DFT results

Compound & Space group & Theory & D$_{calc}$ [g/cc] & ΔE vs. competing phases [meV per atom] & Cohesive energy per atom [eV atom⁻¹] & Total density of states (TDOS) at E$_F$ [per eV per atom] \\
\hline
SrLa7Zr6N14 & R-3 & r²SCAN & 7.08 & 38 & 6.32 & 0.22 \\